Computed values

Calculations on LuNi5 (P6/mmm) (+3% uniaxial deformation along [0001], cell otherwise fixed) with HSE06 hybrid DFT (remark: doubtful: the run may have ended in a false, metastable or unconverged electronic or spin state) yield a density of electronic states g(E) within roughly 0.2 eV on either side of the Fermi level of 0.354 states/eV per atom, a near-EF spin polarization of -31.09 % and a maximum atom-resolved spin moment of 0.856 Bohr magnetons.